Si(110) covered with hydrogen except at the reacting site, band of the wag of SiH2 bonded to Cl and Si (one mode per cell) at the reacting site after the step SiH2Cl2(g) → SiH2Cl* + Cl* (at two bonded surface atoms (bare Si and bare Si)), 1.3 nm² cell by r2SCAN+rVV10 (remark: not checked against measurements; this method's intensities are noisy on Si and Ge, and weak ones by twofold or more; the product may have lower forms) => per-cell infrared absorption intensity for light polarized normal to the surface 94 km/mol